We ran DFT-PBEsol on CaAu2AgZn2 (P-3m1) and found that its volume per atom is 18 Å³ per atom. We ran DFT-HSE06 on AlPd2 (I4/mmm) and found that its average DOS within approximately ±0.2 eV of the Fermi level is 0.299 states/eV per atom and its average electron speed at the Fermi level is 8.475 10⁵ m/s.